When zincblende cadmium monosulfide (under uniaxial strain of +1% in the [001] direction) is calculated with rVV10, the total energy per atom referenced to zero strain is 0.174 meV atom⁻¹ and the tension-positive uniaxial stress is 0.243 GPa.

When Na2RuBr6 (R-3) is calculated with r²SCAN+rVV10, the ρ is 4.207 g/cc, the mean NN distance is 2.592 angstrom, the cell length a is 6.999 angstrom, the cell length c is 17.49 angstrom and the Na-site bond length averaged over the 6 nearest neighbours is 2.941 angstrom.

We ran mBEEF on MgLaPdSi2 (I-4m2) and found that its E_f is -0.78 eV/atom.

When AlAsSiS (P3m1) is calculated with r²SCAN+D3(BJ), the V/N is 22.4 A^3/atom.

When Sc2SiTe (R-3m) (biaxially strained by +2% in the (10-10) plane) is calculated with DFT (r2SCAN), the cell length a is 3.969 angstrom, the cell length c is 20.54 angstrom, the ρ is 4.294 g/cc, the mean NN distance is 2.792 angstrom, the minimum first-shell distance around Te is 3.003 angstrom and the maximum first-shell Te–neighbour separation r_max is 3.035 angstrom.

When TiWCoCu (Pmmm) (under uniaxial strain of +2% in the [001] direction) is calculated with DFT (PBEsol), the V/N is 13.0 A^3/atom.

When BaSrNF (R3m) is calculated with HSEsol, the calculated Eg^dir is 2.971 eV.

When chalcopyrite copper thiogallate is calculated with hybrid DFT (HSE06) (remark: doubtful: two programs disagree under PBEsol), the maximum first-shell S–neighbour separation r_max is 2.325 angstrom.